At the HSE06 level, trigonal Ca2YS3 [P-3m1] shows a stiffness matrix element C33 of 124.2 GPa, a stiffness matrix element C44 of 59.64 GPa, a Poisson's ratio from the Hill-averaged bulk and shear moduli of 0.222, a polycrystalline P-wave velocity of 6.437 km s⁻¹, a transverse elastic wave velocity in the polycrystal of 3.847 km s⁻¹ and a Debye temperature (elastic) of 451.5 K.

At the PBEsol level, monoclinic BaSn2O3 [C2/c] (+0.75% shear strain between [001] and [010]) shows a lowest zone-center optical phonon frequency (negative if imaginary) of 41.04 cm^-1, a direction-averaged optical dielectric constant of 6.203 and a long-wavelength index of refraction (isotropic average) of 2.491.